Calculated properties

## W2N (I41/amd)
PBEsol on rescaled r2SCAN geometries results
remark: not checked against measurements
bulk ballistic conductance per unit area along [1-1-1] at 300 K: 0.842 ×10¹⁵ S/m²

## Os2Al3 (I4/mmm)
PBEsol + non-self-consistent spin-orbit coupling on rescaled r2SCAN geometries results
remark: not checked against measurements
bulk ballistic conductance per unit area along [010] at 300 K: 0.565 ×10¹⁵ S/m²